Calculations on a surface Si atom (bonded to 3 Si, and to C of the adsorbate; 1.5 Å below the adsorbate-free surface's top heavy atom) beside reacted InMe3 (split into C2H6FIn (with F from the slab, with no bond to the surface) and CH3 (on Si)) on Si(100)-(2×1):F with F–Si–Si–F dimers (coverage 0.85 per nm²) with r2SCAN+rVV10 (remark: other products may be lower) yield a minimum Si–Si bond length of 2.35 Å, a longest Si-Si bond distance of 2.40 Å and a surface–adsorbate Si–C bond length of 1.88 Å.